Calculated properties

Within TASK, V_O + F near the interface of o-Hf<sub>0.5</sub>Zr<sub>0.5</sub>O<sub>2</sub>(100) on amorphous SiO<sub>2</sub> (at a depth of 1.8 Å in orthorhombic Hf<sub>0.5</sub>Zr<sub>0.5</sub>O<sub>2</sub>, measured from interface 1) (remark: one site in one model; one charge is only metastable; the same calculation in HSE06 missed its lab check) is found to have a position of the 0/-1 level above the valence-band top of orthorhombic Hf<sub>0.5</sub>Zr<sub>0.5</sub>O<sub>2</sub> of 5.28 eV.